DFT results

Within DFT (r2SCAN), rhombohedral PtCo<sub>3</sub>O (space group R-3m, no. 166) is found to have a volume per atom of 11.6 Å³ per atom.